- YPdGe [F-43m], (110) surface, 4.5 Å film: GGA-PBE electronic density of states near the Fermi level (within about 0.2 eV) 0.912 states/eV per atom
- Ti2CSi [Pmc21], (010) surface, 4.7 Å film: RPBE electronic density of states near the Fermi level (within about 0.2 eV) 0.883 states/eV per atom
- monoclinic WNbSe₄ [Cm], free-standing 2D crystal, 1L: DFT-LDA electronic density of states near the Fermi level (within about 0.2 eV) 0.536 states/eV per atom
- Rh [Fm-3m], (311) surface, 3.4 Å film: GGA-PBE electronic density of states near the Fermi level (within about 0.2 eV) 1.966 states/eV per atom
- AuGe₂, (311) thin film, thickness ≈ 8 Å, Al substituted for the outermost Ge: GGA-PBEsol (remark: doubtful) electronic density of states near the Fermi level (within about 0.2 eV) 0.446 states/eV per atom
- MnBi [P63/mmc], (11-20) surface, 8.3 Å film: GGA-PBEsol electronic density of states near the Fermi level (within about 0.2 eV) 0.566 states/eV per atom, near-E_F spin polarization -0.75 %, largest on-site spin moment 3.701 μB
- (100) Z-phase CrNbN surface, 7.5 Å slab: DFT-LDA (remark: doubtful: the cells may be in different spin or electronic states, so their differences needn't come from the stated change) electronic density of states near the Fermi level (within about 0.2 eV) 0.701 states/eV per atom
- (10-10) delta-SnAu surface [P6₃/mmc], 7.5 Å slab: GGA-PBE electronic density of states near the Fermi level (within about 0.2 eV) 0.572 states/eV per atom
- PtGa, (110) film, about 10 Å thick, with Ge for the outermost Ga: r²SCAN+SOC electronic density of states near the Fermi level (within about 0.2 eV) 0.367 states/eV per atom
- inverse Heusler NiFe₂Si: GGA-PBEsol electronic density of states near the Fermi level (within about 0.2 eV) 0.991 states/eV per atom, average Fermi velocity 2.773 10⁵ m/s, near-E_F spin polarization -50.23 %, largest on-site spin moment 2.472 μB
- Al: r²SCAN+D3(BJ) electronic density of states near the Fermi level (within about 0.2 eV) 0.361 states/eV per atom, average Fermi velocity 15.38 10⁵ m/s
- Ti2MoAl [Fm-3m], (110) surface, 4.4 Å film: DFT-LDA electronic density of states near the Fermi level (within about 0.2 eV) 1.546 states/eV per atom
- In2Bi [P63/mmc], (10-10) surface, 9.5 Å film: GGA-PBE (remark: doubtful) electronic density of states near the Fermi level (within about 0.2 eV) 0.551 states/eV per atom
- γ-MoC [P-6m2], (11-20) surface, 4.4 Å film: GGA-PBEsol electronic density of states near the Fermi level (within about 0.2 eV) 0.677 states/eV per atom
- (010) orthorhombic Au₂Ag surface [Immm], 10.2 Å slab: WC electronic density of states near the Fermi level (within about 0.2 eV) 0.255 states/eV per atom
- HfTi5N6 [C2/m], (100) surface, 4.5 Å film: GGA-PBEsol electronic density of states near the Fermi level (within about 0.2 eV) 0.524 states/eV per atom
- (100) tetragonal Pb₂TiBeCa surface [P4/nmm], 9.0 Å slab: r²SCAN electronic density of states near the Fermi level (within about 0.2 eV) 0.332 states/eV per atom, largest on-site spin moment 0.004 μB
- PtNiGeSi [P4mm], (110) surface, 7.1 Å film: GGA-PBEsol electronic density of states near the Fermi level (within about 0.2 eV) 0.364 states/eV per atom
- Ni2In3, (0001) film, about 11 Å thick: GGA-PBEsol electronic density of states near the Fermi level (within about 0.2 eV) 0.473 states/eV per atom
- (0001) hexagonal Hf₃Sb surface [P6₃/mmc], 7.7 Å slab: GGA-PBEsol electronic density of states near the Fermi level (within about 0.2 eV) 1.093 states/eV per atom
- monoclinic VHfSe₄ [P2/m], free-standing 2D crystal, 2-layer-thick film: GGA-PBEsol electronic density of states near the Fermi level (within about 0.2 eV) 0.466 states/eV per atom, near-E_F spin polarization 73.51 %, largest on-site spin moment 1.142 μB
- (100) tetragonal NiPdRuSi₆ surface [I4mm], 7.8 Å slab: GGA-PBE electronic density of states near the Fermi level (within about 0.2 eV) 0.279 states/eV per atom
- (010) orthorhombic WSiGe surface [Cmmm], 8.0 Å slab: GGA-PBE electronic density of states near the Fermi level (within about 0.2 eV) 0.454 states/eV per atom
- (110) tetragonal K₃Cs surface [P4/mmm], 7.6 Å slab: GGA-PBEsol (remark: doubtful) electronic density of states near the Fermi level (within about 0.2 eV) 1.011 states/eV per atom